Simulation summary

PBEsol ΔSCF on HSE06 geometries predicts that a Si atom (bonded to 4 Si at 2.35 Å; 7.5 Å into the Si from the interface) in a stack of pseudomorphic Ge on Si(001) (remark: atoms' shifts narrowly missed their lab check; one small model of the interface; the frozen core made Si's shifts 12% too large in test molecules) has a Si 2p core-electron binding energy shift (ΔCEBE), with the average inside the silicon set to zero of 0.00 eV, an initial-state component of the Si 2p chemical shift from the mean peak position inside the silicon of 0.00 eV and a final-state screening component of the Si 2p XPS shift from the mean line in the bulk-like region of the Si of 0.00 eV.